Computed values

Ca2LaSi4 (Immm, no. 71); r²SCAN; permittivity at 633 nm (ε1): 2.0; permittivity at 633 nm (ε2): 9.6
ScIr3Si7 (R-3c); r²SCAN; permittivity at 633 nm (ε1): 18; permittivity at 633 nm (ε2): 14
Pd8AgAl2 (Immm, no. 71); r²SCAN; permittivity at 633 nm (ε1): -7.5; permittivity at 633 nm (ε2): 20
Ta3NiB3 (Cmcm, no. 63); r²SCAN; permittivity at 633 nm (ε1): 5.5; permittivity at 633 nm (ε2): 20
Nb2Rh3Ir3 (Pmmm, no. 47); r²SCAN; permittivity at 633 nm (ε1): 12; permittivity at 633 nm (ε2): 51
La2Pd17 (R-3m); r²SCAN; permittivity at 633 nm (ε1): -5.6; permittivity at 633 nm (ε2): 20
BaScO3 (Pm-3m, no. 221); r²SCAN; permittivity at 633 nm (ε1): 0.51; permittivity at 633 nm (ε2): 1.4
B2 TiRe; r²SCAN; permittivity at 633 nm (ε1): 3.1; permittivity at 633 nm (ε2): 13
YAg (Pnma); r²SCAN; permittivity at 633 nm (ε1): -6.9; permittivity at 633 nm (ε2): 11
SrNi2Sn (R-3m, no. 166); r²SCAN; permittivity at 633 nm (ε1): 1.1; permittivity at 633 nm (ε2): 9.7
Hf3Ni7Si4 (C2/m, no. 12); r²SCAN; permittivity at 633 nm (ε1): 2.2; permittivity at 633 nm (ε2): 21
BaSrPtZn (R3m, no. 160); r2SCAN+rVV10; permittivity at 633 nm (ε1): -7.2; permittivity at 633 nm (ε2): 9.6
Ca2Sc2Bi2S (I4/mmm, no. 139); r2SCAN+rVV10; permittivity at 633 nm (ε1): 9.3; permittivity at 633 nm (ε2): 8.8
Rh6IrZn (C2/m, no. 12); r²SCAN; permittivity at 633 nm (ε1): -34; permittivity at 633 nm (ε2): 34
Y2MgBi (P4/mmm, no. 123); r2SCAN+rVV10; permittivity at 633 nm (ε1): 6.6; permittivity at 633 nm (ε2): 21
ZrFe5 (P6/mmm, no. 191); r²SCAN; permittivity at 633 nm (ε1): -3.5; permittivity at 633 nm (ε2): 24
Ca2Cu3Ge2 (C2/m); r²SCAN; permittivity at 633 nm (ε1): -5.0; permittivity at 633 nm (ε2): 17
HfAuGe2 (P4/nmm, no. 129); r²SCAN; permittivity at 633 nm (ε1): -4.4; permittivity at 633 nm (ε2): 24
La8AgSn2 (C2/m, no. 12); r²SCAN; permittivity at 633 nm (ε1): -4.7; permittivity at 633 nm (ε2): 18
Hf2Ir3In2 (R-3m); r²SCAN; permittivity at 633 nm (ε1): 6.0; permittivity at 633 nm (ε2): 16
Sc4Ir2Zn (R-3m, no. 166); r²SCAN; permittivity at 633 nm (ε1): 2.0; permittivity at 633 nm (ε2): 15
Mg2CoSi2 (C2/m, no. 12); r²SCAN; permittivity at 633 nm (ε1): 4.9; permittivity at 633 nm (ε2): 16
Sc3Au9Zn2 (Immm, no. 71); r²SCAN; permittivity at 633 nm (ε1): -8.3; permittivity at 633 nm (ε2): 13
Hf3Bi2Te2 (C2/m); r2SCAN+rVV10; permittivity at 633 nm (ε1): 7.4; permittivity at 633 nm (ε2): 11